1. alpha-quartz SiO2, N substitutional on O adjacent to a S substitutional on O, charge 0, spin 1/2, about C1 symmetry, nucleus: S with 2 Si at 2.09 Å, part of the defect, 2.78 Å from the atom with the most spin: HSE06 (remark: the isotropic part lacks core polarization) smallest-magnitude principal value of the ³³S hyperfine tensor 13.9 MHz, intermediate-magnitude principal value of the ³³S hyperfine tensor 14.0 MHz, largest-magnitude principal value of the ³³S hyperfine tensor 65.3 MHz
2. C_Si substitutional defect near the SiO2-on-4H-SiC polar-face interfaces (model 3), depth 4.7 Å in a-SiO2 from interface 1 with the Si face (0001) of 4H-SiC, site with 4 O neighbours: HSE06 (remark: one site in one model; shallow levels aren't counted) thermodynamically stable charge state over the entire 4H-SiC band gap 0.00 e
3. low-density amorphous InGaZnO4 (4.75 g/cm³), O atom (of a hydroxyl; neighbours Ga at 1.87 Å (which has 4 O), In at 2.21 Å (6 O); H at 0.964 Å; 0.96 Å from the defect) at interstitial H (charge +1; as a hydroxyl; nearest metals Ga at 2.4 Å, In at 2.7 Å, Ga at 3.3 Å, Zn at 3.5 Å and Ga at 3.7 Å): r2SCAN with half a core hole (remark: such values missed their lab check; a learned potential made the glass) O K-edge absorption onset shift relative to the same atom without the defect 2.63 eV, defect-induced shift of the same atom's O K-edge absorption centroid 1.62 eV
4. amorphous indium gallium zinc oxide with an atomic ratio of In:Ga:Zn = 10:1:1, In atom (bonded to 5 O; to 4 O without the defect; 2.48 Å from the defect) at interstitial H (charge -1; as a hydroxyl; nearest metals In at 2.4 Å, In at 2.5 Å, In at 2.7 Å, In at 2.9 Å and Ga at 3.2 Å): LAK on r2SCAN geometries (remark: such values missed their lab check, which had only other elements; a learned potential made the glass; it may ionize in a larger cell; metals trap two of the electrons, and in HSE06 such forms are almost never as stable as charge +1; includes a lasting rearrangement of the glass) C_Q (e²qQ/h) of ¹¹⁵In -122 MHz
5. (0001)-oriented wurtzite AlN between short-circuited titanium-terminated TiN(111) electrodes, 8 cation planes thick, rock-salt TiN strained to fit the film, abrupt single-domain model, with 2/3 N added for each outermost cation at its top interface, polarized toward the top interface: LDA on r2SCAN+rVV10 geometries (remark: not checked against measurements; sensitive to spin in the reference capacitor) change in conduction band offset at the top electrode relative to the stoichiometric interface 0.49 eV
6. clean TiN(100) surface, one impact of a neutral 35 eV Ar atom, incidence angle 0°, b = 1.08 Å from the topmost N and b = 1.12 Å from Ti 0.2 Å below the top, T_slab = 0 K, depth below the uppermost host atom, negative above: r2SCAN molecular dynamics (remark: one trajectory, not a mean) increase in potential energy at t = 220.6 fs 12.68 eV, increase in potential energy at t = 428.4 fs 7.53 eV
7. adsorbate-free Ta(110) surface, ordered monolayer of the carboxylic acid C3H6O2 (R-COOH → RCOO* + ½ H2, R = ethyl), molecules packed at 5.21 per nm², 2 to a cell: BEEF-vdW on rev-vdW-DF2 geometries (remark: not checked against measurements) work function of the surface without the monolayer 5.00 eV
8. HfZrO4 (Pc), F on O's site next to N on O's site, polar orthorhombic phase, Hf and Zr in alternate (001) planes, charge -1, spin 1/2, on the O site with 1 Hf and 2 Zr at a mean 2.11 Å and the O site with 2 Hf and 2 Zr at a mean 2.19 Å, about C1 symmetry, nucleus: Hf with 7 O at 2.05 to 2.26 Å, 3.24 Å from the atom with the most spin: DD-PBE0 on HSE06 geometries spin density integrated over the atom's Voronoi cell 0.077 electrons
9. Mg/Ta co-doped rocksalt GaN with 4.17% Mg and 2.08% Ta on the cation sites, 0 GPa, Ga45Mg2TaN48 quasirandom supercell, single configuration: HSE06 on r2SCAN+rVV10 geometries (remark: the same calculation in r2SCAN+rVV10 missed its lab check) energy relative to the wurtzite phase 853.1 meV per formula unit
10. amorphous indium zinc oxide with an atomic In:Zn ratio of 1:2, O atom (bonded to 4 Zn; 2.92 Å from the defect) at an O vacancy holding one H (charge -1; as H on metal; the missing O was bonded to 3 In and 2 Zn; nearest metals In at 1.8 Å, Zn at 2.1 Å, In at 2.3 Å, In at 2.8 Å and Zn at 2.9 Å): r²SCAN (remark: not checked against measurements; a learned potential made the glass; it may ionize in a larger cell; metals trap two of the electrons, and in HSE06 such forms are almost never as stable as charge +1; without the cell's charged background, about 0.2 eV higher per unit of positive charge; with the core hole its sign may differ) ΔEB(O 1s, initial state) with respect to the pristine-film O average 0.22 eV, initial-state O 1s core-level binding energy shift relative to the same atom in the defect-free structure 0.04 eV
11. amorphous Al2O3 surface with F at an areal density of 7.2 atoms/nm², C atom (bonded to H and 2 C, and to Al of the surface) of intact adsorbed MgCp2, surface coverage 0.90 nm⁻²: PBEsol ΔSCF on r2SCAN+rVV10 geometries (remark: its lab check passed, but had no case like this; one small patch, and a learned potential made the glass; the surface is metastable, as it has a lower form; partly dissociated, with a bond stretched by over 18%; a bond of the surface opens) EB(C 1s) (adsorbate-free surface E_vac = 0, calibrated to one experimental line) 290.90 eV
12. the gas-phase oxidative addition RhCl3 + GeH4 → RhH(GeH3)Cl3: r2SCAN-D4//ωB97X-D3(BJ) (remark: the same calculation in ωB97M-V missed its lab check on activation energies; a ground state's spin is unsure; part of the path wasn't followed, so the barrier may be higher) relative enthalpy ΔH of the singlet TS at 298 K (separated reactants as zero) -50.8 kJ/mol